Calculated properties

orthorhombic Rh2NiGe [Fmmm]; r2SCAN meta-GGA; Js: 0.29 T; spin polarization at EF: -9 % [measured: Rh2NiGe (phase not stated): saturation moment per atom 0.142 μB (5 K)]
trigonal NaSrNpBr6 [P-31c]; r2SCAN+rVV10; Js: 0.15 T